1. Gd2Fe2I (gadolinium iron iodide) (space group P6_3/mmc): r2SCAN reflectivity at 450 nm 40 %, reflectivity at 550 nm 41 %, reflectivity at 633 nm 39 %, reflectivity at 650 nm 39 %
2. Y-Zn-Bi compound Y6Zn2Bi (space group Immm): r2SCAN reflectivity at 450 nm 46 %, reflectivity at 550 nm 50 %, reflectivity at 633 nm 52 %, reflectivity at 650 nm 53 %
3. Y-Mg-Ag compound Y3Mg4Ag (space group P4/mmm): r2SCAN reflectivity at 450 nm 56 %, reflectivity at 550 nm 60 %, reflectivity at 633 nm 64 %, reflectivity at 650 nm 64 %
4. La-Rh-Zn compound LaRhZn11 (space group C2/m): r2SCAN reflectivity at 450 nm 61 %, reflectivity at 550 nm 62 %, reflectivity at 633 nm 61 %, reflectivity at 650 nm 62 %